Simulation summary

| formula | functional | Si-C bond length of the adsorbed species [angstrom] | maximum C–C bond distance in the adsorbate [angstrom] |
|---|---|---|---|
| cyclo[CH(SiCl2)CHCHCHCH] adsorbed on Ni/Si-terminated NiSi(111) | rev-vdW-DF2 | 1.89 | 1.55 |
| cyclic surface species [CH(SiCl2)CHCHCHCH] on the Si termination of TaSi2(10-12) | rev-vdW-DF2 | 1.92 | 1.55 |